Simulation summary

With r²SCAN ΔSCF, we obtain for indium-site rhenium in indium phosphide (charge 0, atom: P with 1 Re at 2.30 Å and 3 In at 2.61 Å, 2.3 Å from the defect) (remark: such values missed their lab check, which had only other elements; one k-point can split like atoms by about 0.3 eV) a P 2p BE shift vs. pristine crystal of 0.21 eV, an initial-state P 2p binding-energy shift with respect to the pristine crystal of 0.20 eV and a final-state relaxation contribution to the P 2p BE shift from the perfect-lattice value of 0.01 eV.